Simulation summary

Crystal	System	Functional	Remark	Result
a shorted capacitor of tetragonal (P4mm) BaTiO3 (001) between Pt(001) electrodes	25 cation planes thick, ending in BaO, fcc Pt strained to fit the film, abrupt single-domain model, planes counted from the interface that the polarization points away from	r2SCAN+rVV10	not checked against measurements	out-of-plane polar cation–anion displacement in cation layer 13 0.14 Å; out-of-plane polar cation–anion displacement in cation layer 14 0.16 Å; out-of-plane polar cation–anion displacement in cation layer 15 0.14 Å; out-of-plane polar cation–anion displacement in cation layer 16 0.15 Å; out-of-plane polar cation–anion displacement in cation layer 17 0.14 Å; out-of-plane polar cation–anion displacement in cation layer 18 0.15 Å
FE PbZr0.5Ti0.5O3 (tetragonal, P4mm, (001) orientation) between the Rh-terminated faces of two RhAl(001) electrodes shorted together	16 cation planes thick, ending in (Zr,Ti)O2 below and PbO above, ordered alloy, CsCl-type RhAl strained to fit the film, abrupt single-domain model, polarized away from the top interface, planes counted from the interface that the polarization points away from	r2SCAN+rVV10	not checked against measurements; the electrode is strained by up to 5.2%	out-of-plane polar cation–anion displacement in cation layer 13 0.39 Å; out-of-plane polar cation–anion displacement in cation layer 14 0.30 Å; out-of-plane polar cation–anion displacement in cation layer 15 0.36 Å; out-of-plane polar cation–anion displacement in cation layer 16 0.31 Å
a shorted capacitor of tetragonal (P4mm) PbTiO3 (001) between NbO2-ended SrNbO3(001) electrodes	17 cation planes thick, ending in PbO, cubic perovskite SrNbO3 strained to fit the film, started as one domain, polarity named as it started, planes counted from the interface that the polarization points away from	r2SCAN+rVV10	not checked against measurements; the film split into two opposed domains, so its polarization and field are only means; the relaxation didn't fully converge	out-of-plane polar cation–anion displacement in cation layer 13 -0.25 Å; out-of-plane polar cation–anion displacement in cation layer 14 -0.23 Å; out-of-plane polar cation–anion displacement in cation layer 15 -0.37 Å; out-of-plane polar cation–anion displacement in cation layer 16 -0.32 Å; out-of-plane polar cation–anion displacement in cation layer 17 -0.51 Å